Computed values

TmRu [Pm-3m] by Meep, on r2SCAN -> image contrast of the mask's dense lines 92.9 %, mask's best-focus shift between two pitches 9.6 nm
La₆Pt₄Bi [Cmcm, No. 63] by Meep, on r2SCAN -> image contrast of the mask's dense lines 93.8 %, mask's best-focus shift between two pitches 12.8 nm
RbHg₂In₄ [I4/mmm, No. 139] by Meep, on r2SCAN+rVV10 -> image contrast of the mask's dense lines 96.6 %, mask's best-focus shift between two pitches 22.1 nm
IrBi3 [Pnma] by Meep, on r2SCAN -> image contrast of the mask's dense lines 92.8 %, mask's best-focus shift between two pitches 12.3 nm